DFT results

Compound & Symmetry & Functional & Result \\
\hline
Cu$_5$Au$_2$Si & I4/mmm & r²SCAN & second-order elastic constant C$_{11}$ 239 GPa; second-order elastic constant C$_{12}$ 90.2 GPa; second-order elastic constant C$_{13}$ 154 GPa; second-order elastic constant C$_{33}$ 166 GPa; second-order elastic constant C$_{44}$ 79.7 GPa; second-order elastic constant C$_{66}$ 10.4 GPa \\
CrP4 & C2/c & r²SCAN & second-order elastic constant C$_{44}$ 29.5 GPa; second-order elastic constant C$_{55}$ 73.9 GPa; second-order elastic constant C$_{66}$ 141 GPa; second-order elastic constant C$_{15}$ 17.2 GPa; second-order elastic constant C$_{25}$ 3.6 GPa; second-order elastic constant C$_{35}$ 40.7 GPa \\
KSmHP$_3$O$_{10}$ & P$\bar{1}$ & r²SCAN & second-order elastic constant C$_{44}$ 22.9 GPa; second-order elastic constant C$_{55}$ 26.0 GPa; second-order elastic constant C$_{66}$ 31.0 GPa; second-order elastic constant C$_{14}$ 5.1 GPa; second-order elastic constant C$_{15}$ -4.4 GPa; second-order elastic constant C$_{16}$ -5.1 GPa \\
Cu$_3$Ni$_2$RhO$_6$ & C2/m & r²SCAN+U & second-order elastic constant C$_{46}$ -1.8 GPa \\
Y$_4$Ge$_3$Si & Pmm2 & r²SCAN & second-order elastic constant C$_{11}$ 167 GPa; second-order elastic constant C$_{12}$ 70.2 GPa; second-order elastic constant C$_{13}$ 20.5 GPa; second-order elastic constant C$_{22}$ 165 GPa; second-order elastic constant C$_{23}$ 38.7 GPa; second-order elastic constant C$_{33}$ 197 GPa \\
Bi$_6$O$_5$F$_8$ & P1 & r²SCAN & second-order elastic constant C$_{11}$ 96.7 GPa; second-order elastic constant C$_{12}$ 32.8 GPa; second-order elastic constant C$_{13}$ 38.7 GPa; second-order elastic constant C$_{22}$ 126 GPa; second-order elastic constant C$_{23}$ 46.1 GPa; second-order elastic constant C$_{33}$ 119 GPa \\
(C$_6$H$_8$N$_2$)(C$_6$I$_2$F$_4$) & P$\bar{1}$ & r²SCAN+rVV10 & second-order elastic constant C$_{45}$ 6.1 GPa; second-order elastic constant C$_{46}$ -2.8 GPa; second-order elastic constant C$_{56}$ -3.3 GPa \\
B-type scandium oxide & C2/m & r²SCAN & second-order elastic constant C$_{11}$ 249 GPa; second-order elastic constant C$_{12}$ 142 GPa; second-order elastic constant C$_{13}$ 132 GPa; second-order elastic constant C$_{22}$ 341 GPa; second-order elastic constant C$_{23}$ 103 GPa; second-order elastic constant C$_{33}$ 376 GPa \\
Sr$_2$CaAs$_2$ & P$\bar{3}$m1 & r²SCAN+rVV10 & second-order elastic constant C$_{11}$ 67.3 GPa; second-order elastic constant C$_{12}$ 38.5 GPa; second-order elastic constant C$_{13}$ 28.7 GPa; second-order elastic constant C$_{33}$ 50.6 GPa; second-order elastic constant C$_{44}$ 29.9 GPa; second-order elastic constant C$_{14}$ -11.9 GPa \\
YMoRu & Imma & r²SCAN & second-order elastic constant C$_{11}$ 223 GPa; second-order elastic constant C$_{12}$ 112 GPa; second-order elastic constant C$_{13}$ 168 GPa; second-order elastic constant C$_{22}$ 263 GPa; second-order elastic constant C$_{23}$ 106 GPa; second-order elastic constant C$_{33}$ 215 GPa \\
RhPt$_3$Si$_4$ & Pm & r²SCAN & second-order elastic constant C$_{44}$ 112 GPa; second-order elastic constant C$_{55}$ 110 GPa; second-order elastic constant C$_{66}$ 75.2 GPa; second-order elastic constant C$_{15}$ 1.3 GPa; second-order elastic constant C$_{25}$ 0.3 GPa; second-order elastic constant C$_{35}$ 0.5 GPa \\
Ba$_3$Pt$_4$Bi$_4$ & Immm & r²SCAN+rVV10 & second-order elastic constant C$_{44}$ 26.7 GPa; second-order elastic constant C$_{55}$ 3.1 GPa; second-order elastic constant C$_{66}$ 23.7 GPa \\
Ti$_2$NbRh$_2$Al$_5$ & P4/mbm & r²SCAN & second-order elastic constant C$_{11}$ 261 GPa; second-order elastic constant C$_{12}$ 106 GPa; second-order elastic constant C$_{13}$ 97.9 GPa; second-order elastic constant C$_{33}$ 289 GPa; second-order elastic constant C$_{44}$ 106 GPa; second-order elastic constant C$_{66}$ 78.5 GPa \\
Ta3Nb3Sn2 & R32 & r²SCAN & second-order elastic constant C$_{11}$ 205 GPa; second-order elastic constant C$_{12}$ 166 GPa; second-order elastic constant C$_{13}$ 170 GPa; second-order elastic constant C$_{33}$ 206 GPa; second-order elastic constant C$_{44}$ 47.8 GPa; second-order elastic constant C$_{14}$ 18.6 GPa \\
C$_6$H$_{12}$O & Pc & r²SCAN+rVV10 & second-order elastic constant C$_{11}$ 25.8 GPa; second-order elastic constant C$_{12}$ 8.5 GPa; second-order elastic constant C$_{13}$ 6.1 GPa; second-order elastic constant C$_{22}$ 18.1 GPa; second-order elastic constant C$_{23}$ 6.8 GPa; second-order elastic constant C$_{33}$ 17.9 GPa \\
ScPdIn$_5$ & P4/mmm & r²SCAN & second-order elastic constant C$_{11}$ 119 GPa; second-order elastic constant C$_{12}$ 39.9 GPa; second-order elastic constant C$_{13}$ 56.6 GPa; second-order elastic constant C$_{33}$ 119 GPa; second-order elastic constant C$_{44}$ 20.6 GPa; second-order elastic constant C$_{66}$ 23.0 GPa \\
C$_{16}$H$_{14}$CuO$_6$ & P2$_1$/c & r²SCAN+rVV10 & second-order elastic constant C$_{11}$ 41.4 GPa; second-order elastic constant C$_{12}$ 7.4 GPa; second-order elastic constant C$_{13}$ 12.1 GPa; second-order elastic constant C$_{22}$ 32.1 GPa; second-order elastic constant C$_{23}$ 12.3 GPa; second-order elastic constant C$_{33}$ 25.0 GPa \\
CaInVF$_6$ & P312 & r²SCAN+U & second-order elastic constant C$_{11}$ 65.7 GPa; second-order elastic constant C$_{12}$ 47.2 GPa; second-order elastic constant C$_{13}$ 23.1 GPa; second-order elastic constant C$_{33}$ 27.2 GPa; second-order elastic constant C$_{44}$ 9.5 GPa; second-order elastic constant C$_{15}$ 3.2 GPa \\
K2TeCl6 & P21/c & r²SCAN+rVV10 & second-order elastic constant C$_{46}$ 1.3 GPa \\
LiYSiO$_4$ & P2$_1$/c & r²SCAN & second-order elastic constant C$_{11}$ 243 GPa; second-order elastic constant C$_{12}$ 82.5 GPa; second-order elastic constant C$_{13}$ 74.9 GPa; second-order elastic constant C$_{22}$ 180 GPa; second-order elastic constant C$_{23}$ 79.1 GPa; second-order elastic constant C$_{33}$ 193 GPa \\
Sr2Pd3Si5 & Ibam & r²SCAN & second-order elastic constant C$_{11}$ 168 GPa; second-order elastic constant C$_{12}$ 76.8 GPa; second-order elastic constant C$_{13}$ 68.5 GPa; second-order elastic constant C$_{22}$ 150 GPa; second-order elastic constant C$_{23}$ 82.4 GPa; second-order elastic constant C$_{33}$ 150 GPa \\
TiGeO$_4$ & P2$_1$/c & r²SCAN & second-order elastic constant C$_{11}$ 399 GPa; second-order elastic constant C$_{12}$ 193 GPa; second-order elastic constant C$_{13}$ 157 GPa; second-order elastic constant C$_{22}$ 320 GPa; second-order elastic constant C$_{23}$ 178 GPa; second-order elastic constant C$_{33}$ 461 GPa \\
LiInGeO$_4$ & Pnma & r²SCAN & second-order elastic constant C$_{44}$ 46.8 GPa; second-order elastic constant C$_{55}$ 54.6 GPa; second-order elastic constant C$_{66}$ 54.3 GPa \\
Mg$_3$In & P6$_3$/mmc & r²SCAN & second-order elastic constant C$_{11}$ 71.1 GPa; second-order elastic constant C$_{12}$ 32.8 GPa; second-order elastic constant C$_{13}$ 33.2 GPa; second-order elastic constant C$_{33}$ 59.8 GPa; second-order elastic constant C$_{44}$ 9.6 GPa \\
LiEuTiO$_4$ & Pbcm & r²SCAN & second-order elastic constant C$_{11}$ 107 GPa; second-order elastic constant C$_{12}$ 110 GPa; second-order elastic constant C$_{13}$ 102 GPa; second-order elastic constant C$_{22}$ 228 GPa; second-order elastic constant C$_{23}$ 66.7 GPa; second-order elastic constant C$_{33}$ 236 GPa \\
MoMn2P12 & C2/c & r²SCAN & second-order elastic constant C$_{46}$ 13.9 GPa \\
KCa$_2$(HPO$_4$)(H$_2$PO$_4$)$_3$·2H$_2$O & P1 & r²SCAN & second-order elastic constant C$_{45}$ 2.2 GPa; second-order elastic constant C$_{46}$ 3.0 GPa; second-order elastic constant C$_{56}$ 6.3 GPa \\
Mg$_2$PtSi$_2$ & C2/m & r²SCAN & second-order elastic constant C$_{46}$ 13.4 GPa \\
MnGaSe3 & Cmc21 & r²SCAN+rVV10 & second-order elastic constant C$_{11}$ 98.0 GPa; second-order elastic constant C$_{12}$ 20.1 GPa; second-order elastic constant C$_{13}$ 30.5 GPa; second-order elastic constant C$_{22}$ 38.0 GPa; second-order elastic constant C$_{23}$ 14.4 GPa; second-order elastic constant C$_{33}$ 116 GPa \\
NbCuGe & P4/nmm & r²SCAN & second-order elastic constant C$_{11}$ 265 GPa; second-order elastic constant C$_{12}$ 157 GPa; second-order elastic constant C$_{13}$ 121 GPa; second-order elastic constant C$_{33}$ 283 GPa; second-order elastic constant C$_{44}$ 76.0 GPa; second-order elastic constant C$_{66}$ 147 GPa \\
Mn3Sn(PO4)6 & P1 & r²SCAN+U & second-order elastic constant C$_{24}$ -9.3 GPa; second-order elastic constant C$_{25}$ 3.1 GPa; second-order elastic constant C$_{26}$ 0.5 GPa; second-order elastic constant C$_{34}$ -2.5 GPa; second-order elastic constant C$_{35}$ 2.7 GPa; second-order elastic constant C$_{36}$ 0.0 GPa \\
Sr$_2$ZnSi & P2$_1$/m & r²SCAN & second-order elastic constant C$_{46}$ -1.5 GPa \\